rock salt-type Al0.67Sc0.33N:La (2.08% of cations), σ = 0, single SQS configuration, Al31Sc16LaN48
functional: r2SCAN+rVV10
remark: this method missed its lab check
energy referenced to the wurtzite polymorph: 158.8 meV per formula unit